Simulation summary

## Cs3Mg2CoH9 (C2/m)
r2SCAN results
magnetic moment per atom: 0.0 μB per atom

## trigonal BiIPo (P3m1, #156)
r²SCAN+rVV10 shifted to the HSE06 gap results
long-wavelength index of refraction: 3.66
ε∞: 13.4
refractive index at 589 nm: 5.00
zero-frequency electronic birefringence Δn(0): 0.200
Δn at 589 nm: 0.851
optical absorption edge at 1 μm⁻¹ (direct transitions only): 1.29 eV

## rhombohedral Ge2NiRh4 (R-3m, #166)
r2SCAN results
principal EFG component Vzz at the Ni site: -0.86 ×10²¹ V/m²
asymmetry parameter of the electric field gradient at Ni: 0.00
size of the Ni NMR quadrupolar coupling CQ: 3.36 MHz
highest Ni NQR frequency: 1.68 MHz
principal EFG component Vzz at the Ge site: 0.17 ×10²¹ V/m²
asymmetry parameter of the electric field gradient at Ge: 0.00

## tetragonal CaCo2GeSi (I4mm, #107)
r2SCAN results
bulk modulus B0: 112 GPa

## orthorhombic AsNbO4 (Pnna, #52)
r2SCAN results
volume: 13 Å^3/atom

## tetragonal AgBa5Zn2 (I4/mcm, #140)
r2SCAN results
nearest-neighbour spacing d(Zn–Zn): 2.46 angstrom
minimum Ba–Zn interatomic distance: 3.43 angstrom
minimum Ba–Ag interatomic distance: 3.62 angstrom

## triclinic C12H8F12I2N2 (P-1, #2)
r²SCAN+rVV10 shifted to the HSE06 gap results
optical absorption edge at 1 μm⁻¹ (direct transitions only): 5.45 eV
calculated absorption onset relative to the band gap: 0.08 eV
optical absorption edge at 10 μm⁻¹ (direct transitions only): 6.23 eV
direct absorption coefficient at 589 nm: 0.00 per μm
theoretical maximum power conversion efficiency of a 0.5 μm thick solar cell from direct absorption: 0.0 %

## tetragonal Al5Co2Hf2Mn (P4/mbm, #127)
r2SCAN results
DOS at EF with SOC: 0.44 per eV per atom
cohesion energy calculated with SO coupling: 4.71 eV atom⁻¹

## Sr2InRuO6 (P21/c)
r²SCAN shifted to the HSE06 gap results
long-wavelength index of refraction: 2.25
ε∞: 5.07
refractive index at 589 nm: 2.39
zero-frequency electronic birefringence Δn(0): 0.017
Δn at 589 nm: 0.034
optical absorption edge at 1 μm⁻¹ (direct transitions only): 2.90 eV

## monoclinic Nb2NiS2Se4 (C2/m, #12)
r²SCAN+rVV10 results
principal EFG component Vzz at the Ni site: -8.51 ×10²¹ V/m²
asymmetry parameter of the electric field gradient at Ni: 0.29
size of the Ni NMR quadrupolar coupling CQ: 33.4 MHz
highest Ni NQR frequency: 16.9 MHz
principal EFG component Vzz at the Nb site: 4.20 ×10²¹ V/m²
asymmetry parameter of the electric field gradient at Nb: 0.65

## trigonal Ag2Al7 (P-31m, #162)
r2SCAN results
heat of formation: 0.0 eV atom⁻¹

## monoclinic CdCsF6Hg (C2/m, #12)
r2SCAN results
volume: 19 Å^3/atom